Computed values

Q: What does GGA-PBEsol give for tetragonal LaRu2As2 (I4/mmm)?
A: The ab-plane electron-phonon resistivity at room temperature is 141.7 μΩ-cm, the ρ_ph(300 K) along c is 27.65 μΩ-cm, the electron-phonon coupling parameter is 1.533 and the conduction-electron mean free path at room temperature is 3.387 nm.

Task: estimate the r²SCAN+D3(BJ) result for monoclinic aluminum vanadate (C2/m) (remark: doubtful).
Answer: hole conductivity effective mass (directional harmonic mean) 3.212 m_0